Formula  Space group  Method  Result
ZnPt$_2$O$_6$  P-31m, no. 162  r²SCAN  mean net atomic charge of Zn from Bader analysis 1.45 e; mean net atomic charge of Pt from Bader analysis 1.80 e; mean net atomic charge of O from Bader analysis -0.84 e
CsAgPSe$_3$  P2$_1$/c, no. 14  r²SCAN+rVV10  mean net atomic charge of Cs from Bader analysis 0.81 e; mean net atomic charge of Ag from Bader analysis 0.25 e; mean net atomic charge of P from Bader analysis 0.43 e; mean net atomic charge of Se from Bader analysis -0.50 e